DFT results

- H/Si0.5Ge0.5(100)-(2×1) (two H per dimer, one on each atom), reaction Ge-H* + Si2H6 → Ge-SiH2(SiH3)* + H2, 10 Pa gas pressure, 1.22 nm² cell: transition-state theory on r2SCAN+rVV10 (remark: this method missed its lab check on sticking probabilities; one random arrangement of the alloy) log10 of the net rate per site in s⁻¹, ignoring competing reactions (150 °C) -19.5, log10 of the net rate per site in s⁻¹, ignoring competing reactions (250 °C) -15.6, log10 of the net rate per site in s⁻¹, ignoring competing reactions (350 °C) -13.0, log10 of the net rate per site in s⁻¹, ignoring competing reactions (450 °C) -11.0
- clean Mo(110), reaction HfCpCl3 → Hf(C5H5)Cl2* + Cl* (HfCpCl3 = trichloro(cyclopentadienyl)hafnium), cell footprint 1.12 nm²: optB88-vdW//r2SCAN+rVV10 (remark: not checked against measurements) reaction energy (from the separated reactants to the adsorbed products) -3.06 eV
- zinc blende AlN doped with 16.7% Sc on the cation sites, stress-free, Al40Sc8N48 SQS supercell, one configuration: LDA lattice constant a 4.419 Å
- Au in Fm-3m, free-standing 1.24 nm thick (100) film, 6 atomic layers, 300 K, current along [001]: r²SCAN (remark: not checked against measurements) ballistic conductance per width (Fermi level shifted by -0.2 eV) 12.7 G₀/nm, ballistic conductance per width (Fermi level shifted by -0.1 eV) 12.7 G₀/nm, ballistic conductance per width (Fermi level shifted by +0.1 eV) 13.1 G₀/nm, ballistic conductance per width (Fermi level shifted by +0.2 eV) 13.2 G₀/nm
- rhombohedral BaTiO3 in R3m, interstitial F, with the pure elements as reservoirs: rev-vdW-DF2 with HSE06 band edges (remark: a lower state may be missing; not checked against measurements) formation energy with Fermi level in mid gap -0.45 eV, most stable charge with Fermi level in mid gap 1 e
- non-polar orthorhombic (Pbcn) HfO2 with Cd on 6.25% of the cation sites and compensating vacancies on 3.12% of the O sites, stress-free, one quasi-random Hf30Cd2O62 cell: r2SCAN+rVV10 volume per cation site 36.69 Å³
- HfZrO4 in Pc, Mn on Hf's site, an ordered alloy, in its lowest form at each charge: HSE06 (remark: the supercell may bias an open shell's anisotropy; not checked against measurements) slope of the formation energy with tensile biaxial strain in the (001) plane (charge 0) 57 meV/%, slope of the formation energy with tensile strain under uniaxial stress along [100] (charge 0) -20 meV/%
- interstitial O in amorphous In-Ga oxide (In:Ga = 1:2), at a site where it rests at charge 0 as a peroxide ion, with O bonded to Ga at 1.90 Å, Ga at 2.05 Å, and O bonded to Ga at 1.97 Å, Ga at 2.01 Å: HSE06 (relaxed in HSE06) (remark: a learned potential made the glass; not checked against measurements, and a related check on crystals missed; one site in one model; includes a lasting rearrangement of the glass) effective correlation energy U -0.95 eV
- gaseous CFCl2Br, name: bromodichlorofluoromethane: binary-encounter-Bethe (BEB) theory on Hartree-Fock orbitals with an ωB97M-V threshold (remark: not checked against measurements) total electron-impact ionization cross section at 12 eV 0.123 Å², total electron-impact ionization cross section at 15 eV 1.28 Å², total electron-impact ionization cross section at 20 eV 3.83 Å², total electron-impact ionization cross section at 30 eV 7.60 Å², total electron-impact ionization cross section at 50 eV 10.9 Å², total electron-impact ionization cross section at 70 eV 11.7 Å²
- Si-H cleavage by H2O(l) in SiHF2-H, in neat water with 3 additional explicit waters, associative route: PBE0-D3(BJ)/SMD//B3LYP-D4 (remark: this method missed its lab check) Gibbs energy barrier at 25 °C (largest rise from the reactants or any minimum reached first) 56.3 kJ/mol, log10 of the Eyring rate per bond in s⁻¹ (25 °C, in pure water) 2.9
- gaseous SbH2(SiMe3), name: dihydrido(trimethylsilyl)antimony: B2GP-PLYP-D3(BJ)//ωB97X-D3(BJ) (remark: not checked against measurements; the ion is at best metastable) adiabatic electron affinity -0.55 eV, anion vertical detachment energy 0.86 eV
- the aqueous half-reaction [Sb(OH)4(H2O)2]⁺ + 2 H⁺ + 2 e⁻ ⇌ [Sb(OH)2(H2O)2]⁺ + 2 H2O: LC-ωPBE-D3(BJ)/SMD//B3LYP-D4 with no outer waters (remark: the same calculation in ωB97M-V/SMD missed its lab check; the method's mean absolute error on like measurements is 0.44 V) standard reduction potential vs SHE 0.78 V
- Mn6 cluster adsorbed on clean GaN(10-10), no chemical reaction with the support: PBEsol (remark: the same calculation in r2SCAN+rVV10 missed its lab check; a larger cell may hold a lower, longer shape; the flat form isn't level) energy of the heaped or upright form less the flat-lying form 0.34 eV
- gaseous EtCpH, name: 1-ethylcyclopentadiene: ωB97X-D3(BJ) zero-point energy 4.099 eV
- 4H-SiC in No. 186, Si–C complex (Si(C)–C(i)), 4H polytype, 0 charge state, C site with 4 Si neighbors at 1.89 Å: r²SCAN (remark: such values missed their lab check; the frozen core may make Si's shifts 10 to 20% too large) initial-state Si 2p binding-energy shift from the perfect crystal (one atom 0.9 Å from the defect's centre) -1.78 eV, initial-state Si 2p binding-energy shift from the perfect crystal (one atom 1.9 Å from the defect's centre) -0.08 eV, initial-state Si 2p binding-energy shift from the perfect crystal (one atom 2.2 Å from the defect's centre) -0.18 eV, initial-state Si 2p binding-energy shift from the perfect crystal (one atom 2.3 Å from the defect's centre) -0.74 eV, initial-state Si 2p binding-energy shift from the perfect crystal (one atom 2.5 Å from the defect's centre) -0.75 eV, initial-state Si 2p binding-energy shift from the perfect crystal (one atom 3.1 Å from the defect's centre) -0.09 eV
- c-BN, Co dopant on a B site, defect conc. 1E20/cm3, q = -1, 3 unpaired e⁻, excl. free-carrier scattering: PBEsol (partly with r2SCAN force constants) + T-matrix and Boltzmann transport (remark: the same calculation in r2SCAN missed its lab check on dopants that give free carriers; the defect's scattering is probably a little low; leaves out scattering by the defect's spin or reorientation) lattice thermal conductivity at 300 K (free paths limited by boundaries to 20 nm) 57.2 W/(m K), lattice thermal conductivity at 300 K (free paths limited by boundaries to 100 nm) 138 W/(m K), lattice thermal conductivity at 300 K (free paths limited by boundaries to 1000 nm) 235 W/(m K)
- hydrogen substituting for oxygen (H_O) in a-InGaZnO4 at a low density of 4.75 g/cm³: HISS (remark: a learned potential made the glass; not checked against measurements) standard deviation over sites of the lowest single-hop barrier (charge +1, from H on metal to a hydroxyl) 0.40 eV, standard deviation over sites of the lowest single-hop barrier (charge +1, H moves among the metals) 0.72 eV
- fluorine-passivated Si(100)-2×1 surface with a single F on every dimer atom, surface F atom (bonded to Si; level with the surface's top heavy atom; one of 8 alike): PBEsol ΔSCF on r2SCAN+rVV10 geometries core-level F 1s binding energy (from the vacuum level, calibrated to one measured line) 691.57 eV
- C at the Σ27 (115)[1-10] symmetric tilt grain boundary in fcc Cu, interstitial solute, N/A = 1.0 nm⁻²: LAK + Landauer transport (remark: the same calculation in r2SCAN missed its lab check on pure metals' clean boundaries; may depend on the cell's size; may not be converged; the boundary changed form in its last relaxation) specific resistance added to the clean boundary's 0.119 fΩ m², specific resistance 0.243 fΩ m², mean electron reflection probability 21.5 %, Landauer conductance per area 0.8839 ×10¹⁵ S/m²
- free-standing HfO2 slab (parent phase: polar orthorhombic Pca21, orientation: (011), cation layers: 8), 37 Å² surface cell with 1 O chemisorbed on each side in a peroxide configuration, polar along [001]: LDA on r2SCAN+rVV10 geometries (remark: not checked against measurements) energy of the crystal that it was cut from relative to the bulk monoclinic (P21/c) phase 48.6 meV per cation
- alpha-quartz SiO2 in No. 154, F at an interstitial site: r2SCAN with HSE06 band edges (remark: a lower state may be missing) lowest stable charge -1 e
- a-In–Ga–Zn–O with cation ratio In:Ga:Zn = 3:1:1, Zn atom (neighbours O at 1.93, 1.96, 2.02 and 2.12 Å; nearest metal Zn at 3.10 Å; 2.3 Å from the defect) at an O vacancy (charge +2; the missing O was bonded to 2 In and 2 Zn; nearest metals In at 2.0 Å, Zn at 2.3 Å, Zn at 2.3 Å, In at 3.0 Å and Zn at 3.4 Å): HSE06 on r2SCAN geometries (remark: such values missed their lab check; a learned potential made the glass; includes a lasting rearrangement of the glass) quadrupole coupling C_Q of ⁶⁷Zn -23.0 MHz, field-gradient asymmetry η 0.60
- an N dangling bond (backed by two Si) near the interface of SiO2 on Si3N4 (model 2), 1.2 Å into the amorphous Si3N4 from interface 2: HSE06 (remark: one site in one model; this method missed its lab check) isotropic N-14 hyperfine coupling of the atom with the most spin (charge state 0) 24.2 MHz
- clean Si0.25Ge0.75(001)-2×1, band of the bend of SiH bonded to two Ge and Si (2 modes per cell) at the reacting site after the step SiH2Cl2(g) → SiHCl2* + H* (at the two atoms of one dimer (bare Si and bare Si)), cell covering 2.5 square nanometres: PBEsol (remark: not checked against measurements; the product may have lower forms; rough, from few k-points) infrared intensity (per cell, summed over both in-plane directions) 760 km/mol
- amorphous In-Ga-Zn oxide (In:Ga:Zn = 5:1:6), Zn atom (bonded to 4 O; to 5 O without the defect; 3.66 Å from the defect) at an O vacancy holding one H (charge -1; as H on metal; the missing O was bonded to 1 In, 1 Ga and 2 Zn; nearest metals Zn at 1.9 Å, Ga at 1.9 Å, In at 2.2 Å, Zn at 2.3 Å and Zn at 3.4 Å): r²SCAN (remark: not checked against measurements; a learned potential made the glass; it may ionize in a larger cell; metals trap two of the electrons, and in HSE06 such forms are almost never as stable as charge +1; without the cell's charged background, about 0.2 eV higher per unit of positive charge; with the core hole its sign may differ) initial-state Zn 1s binding-energy shift (relative to its element's mean in the defect-free film) 0.22 eV, initial-state Zn 1s binding-energy shift (relative to the same atom without the defect) 0.26 eV
- a-In–Ga–Zn–O with cation ratio In:Ga:Zn = 4:2:3, O atom (bonded to 2 In and 2 Zn; 3.60 Å from the defect) at an O vacancy (charge 0; the missing O was bonded to 1 In, 1 Ga and 1 Zn; nearest metals Ga at 1.5 Å, In at 1.7 Å, Zn at 2.3 Å, In at 3.2 Å and Zn at 3.4 Å): LAK on r2SCAN geometries (remark: such values missed their lab check; a learned potential made the glass) quadrupole coupling C_Q of ¹⁷O 2.28 MHz
- one Co atom on free-standing monolayer GaSe with one Se vacancy in the upper face, where it lands from below: r2SCAN+rVV10 Bader charge of Co 0.23 e, Hirshfeld moment of Co 1.19 μB, net spin moment 1 μB, shortest Co-Se distance 2.26 Å, shortest Co-Ga distance 2.28 Å
- wurtzite AlN in No. 186, Zn at an interstitial site, defect charge of +2: HSE06 (partly with r2SCAN force constants) + T-matrix (remark: not checked against measurements; the defect's scattering is probably a little low; a weak resonance can come from the cell's size) resonant phonon-scattering frequency 3.0 THz
- oxygen at the coincidence-lattice interface between the (111) face of Cu and the (0001) face of Ti, one solute atom per 0.66 nm², with Ti strained -0.6% and -0.6% to fit a 4:3 surface-cell match at 30° rotation: PBEsol (remark: the same calculation in r2SCAN missed its lab check; an idealized interface, with no sites tried inside the Ti; the conductor would break within itself first) Rice-Wang change in the work of separation per solute atom (negative if embrittling) (solute on the Cu fracture surface) 2.74 eV
- hydrogenated amorphous carbon (a-C:H) with 36% H (modelled as C96H54), one H2O molecule, at one cell's lowest site, centred 2.55 Å from the nearest atom of the undisturbed glass, closest contact H to H 2.18 Å: r2SCAN+rVV10 (remark: not checked against measurements; the glass is a bond-switching model; for the intact gas, which may also react with the glass) solution energy (from the free gas, negative if bound) -0.59 eV, zero-point correction to the solution energy 0.07 eV
- adlayer of acac on Ni-terminated δ-Ni2Si(100) (axes b < a < c), 1.57 nm² cell, acac: acetylacetonate: rev-vdW-DF2 (remark: not checked against measurements) mean formation energy per adsorbate (0.6 per nm², against CH4(g), H2O(g) and H2(g)) 4.03 eV, mean formation energy per adsorbate (1.3 per nm², against CH4(g), H2O(g) and H2(g)) 4.02 eV, mean formation energy per adsorbate (1.9 per nm², against CH4(g), H2O(g) and H2(g)) 4.00 eV, mean formation energy per adsorbate (3.2 per nm², against CH4(g), H2O(g) and H2(g)) 4.33 eV, mean formation energy per adsorbate (3.8 per nm², against CH4(g), H2O(g) and H2(g)) 4.46 eV, mean formation energy per adsorbate (4.5 per nm², against CH4(g), H2O(g) and H2(g)) 4.81 eV
- gaseous SnClBr, name: bromochlorotin: ωB97M-V without VV10//ωB97X-D3(BJ) (remark: not checked against measurements) mean static electronic polarizability 11.7 Å³